Calculated properties

At the ωB97X-D3(BJ) level, gaseous SnF4(NMe3)⁻ (doublet, anion of: tetrafluoro(trimethylamine)tin) shows a widest F–Sn–N angle of 172 degrees.